First-principles data

crystal	system	theory	remark	shift of the valence band maximum on doping, referenced to the host atomic cores [eV]	valence-band-edge spectral weight after doping [%]	S character of the VBM [%]
F-43m AlSb with [S_Sb] = 1.1×10²¹ cm⁻³ (6.25% of Sb sites)	neutral dopants in a periodic supercell, lattice constants fixed at the undoped r2SCAN+rVV10 values, without SOC	HSE06 on r²SCAN geometries	not checked against measurements; its carriers are neither clearly free nor bound	-0.097	90	1.1